Simulation summary

| compound | space group | system | functional | remark | result |
|---|---|---|---|---|---|
| PScTi | P4/nmm | - | HSE06 | - | DOS within ~0.4 eV of EF 0.588 states/eV per atom |
| Ga9YZr2 | P4/mmm | niobium-on-zirconium substitution, 1 in 4 | HSE06 | - | DOS within ~0.4 eV of EF 0.348 states/eV per atom |
| BiMg2Pd | P4/mmm | lithium-on-magnesium substitution, 1 in 16 | HISS | - | DOS within ~0.4 eV of EF 0.284 states/eV per atom |
| Sn2Si5C6Ge | Cm | Ga substituting for Si (site 2 of 5), 20% Ga | optB88-vdW | - | DOS within ~0.4 eV of EF 0.159 states/eV per atom |
| Au2Ni3PdZn2 | Fmmm | - | r2SCAN | - | DOS within ~0.4 eV of EF 0.715 states/eV per atom; DOS spin polarization near EF -58.20 %; G_Hill 60.43 GPa; Hill Young's modulus EH 162.3 GPa; maximum site-projected spin moment 0.483 μB; ν (Hill average) 0.343 |
| FeNi7 | P4/mmm | neutral Ni vacancy (site 2 of 3), 32-atom cell | r2SCAN | - | DOS within ~0.4 eV of EF 0.926 states/eV per atom; DOS spin polarization near EF -69.07 %; M_tot per cell 31.41 μB; maximum site-projected spin moment 3.192 μB |
| CrB-type BNb | - | gallium-on-boron substitution, 1 in 14 | HSE06 | - | DOS within ~0.4 eV of EF 0.201 states/eV per atom |
| Rb2NaRuF6 | Fm-3m | neutral Cu interstitial, 30-atom cell | HSE06 | doubtful: the smearing may have much effect on the result | DOS within ~0.4 eV of EF 0.132 states/eV per atom; DOS spin polarization near EF -31.75 %; M_tot per cell 1.526 μB; maximum site-projected spin moment 0.643 μB |
| PdPt3W2 | Pmm2 | neutral tungsten monovacancy (next to 4 Pd, 6 Pt and 2 W), 36-atom cell | PBEsol | - | DOS within ~0.4 eV of EF 0.572 states/eV per atom |
| Co12HfSi8Ti | P-6m2 | - | LDA | - | DOS within ~0.4 eV of EF 0.688 states/eV per atom |
| Ga2SbZr5 | Fmmm | - | HSE06 | - | DOS within ~0.4 eV of EF 0.842 states/eV per atom |
| Sc2ZrGaN | P4/mmm | neutral Zr interstitial, 30-atom cell | optB86b-vdW | - | DOS within ~0.4 eV of EF 0.559 states/eV per atom |
| HfZrTa2Ge2 | I4mm | - | BEEF-vdW | - | DOS within ~0.4 eV of EF 0.492 states/eV per atom |
| Pt5SSe5Te4 | P3m1 | antimony-on-selenium substitution (site 4 of 5), 1 in 15 | LDA | - | DOS within ~0.4 eV of EF 0.364 states/eV per atom |
| Al4CuIr3La2 | C222 | - | OFR2 | - | DOS within ~0.4 eV of EF 0.687 states/eV per atom |
| WPt4 | C2/m | Cu substituting for Pt, 1 in 24 | HSE06 | - | DOS within ~0.4 eV of EF 0.536 states/eV per atom |
| Ga2SiV5 | Fmmm | neutral silicon monovacancy, 32-atom cell | LDA | - | DOS within ~0.4 eV of EF 0.749 states/eV per atom |
| MgPt6Al | P4/mmm | neutral Pt-on-Al antisite, 32-atom cell | HSE06 | - | DOS within ~0.4 eV of EF 0.658 states/eV per atom |
| CHf4N4Nb | Cm | - | MS-PBEl | - | DOS within ~0.4 eV of EF 0.317 states/eV per atom |
| MnAl6 | Cmcm | Ag substituting for Mn, 1 in 6 | LDA | - | DOS within ~0.4 eV of EF 0.334 states/eV per atom |
| alpha-Sn | - | niobium substitutional, 1 in 32 | r2SCAN | - | DOS within ~0.4 eV of EF 0.227 states/eV per atom |
| Pt4S4Se3Te | Pm | neutral sulfur on the platinum site (site 2 of 4), 24-atom cell | r²SCAN+D3(BJ)-ATM | - | DOS within ~0.4 eV of EF 0.178 states/eV per atom |
| YNiZn4 | P-6m2 | - | BEEF-vdW | - | DOS within ~0.4 eV of EF 0.542 states/eV per atom |
| Ta4FePt | P4/mcc | - | r2SCAN | - | DOS within ~0.4 eV of EF 0.865 states/eV per atom |